Computed values

Formula, Space group, System, Functional, Remark, Result, lab value
Ca2Pt3CuAs4, C222, "Pb substituting for As (site 2 of 3), 1 in 12", optPBE-vdW, -, density of states within about 0.4 eV of the Fermi energy 0.383 states/eV per atom, -
Al12 Mn1, "Im-3, cubic", "vanadium substituting for manganese, 1 out of 4", DFT-LDA, doubtful: it includes the strain energy of another functional's geometry, substitutional energy 0.29 eV, -
Ge1 Ni1 Pd1, "P4/nmm, tetragonal", -, r²SCAN, -, cell parameter a 3.609 Å; cell parameter along the c axis 6.215 Å, "a = 3.595, c = 6.272 Å (PbFCl type, X-ray diffraction)"
Al1 Ga1 N4 Sc2(010) slab, "C2/m, monoclinic", 6.1 Å slab, MACE-MPA-0 (machine-learned potential), -, E_surf 1.92 J m-2, -
Mo1 S4 W1, -, "vanadium substituting for molybdenum in a sheet, 1 out of 6", MACE-MPA-0 (machine-learned potential), -, substitutional energy -0.03 eV, -
FeCo2Pt, -, "(100) film, about 7 Å thick, with Mn for the outermost Fe", HISS, -, WF 4.21 eV, -
C2 Hf5 N4 V1, "P3m1, trigonal", "neutral nitrogen monovacancy (v_N) (site 4 of 4), 48-atom simulation cell, with respect to the elemental phases", GGA-PBEsol, -, defect formation energy 1.91 eV, -
Al1 Ga1 S3, -, "neutral sulfur monovacancy (V_S) (next to 2 Al and 1 Ga) in a sheet, calculated in a cell of 20 atoms", DFT-LDA, doubtful, ionisation energy 6.04 eV, -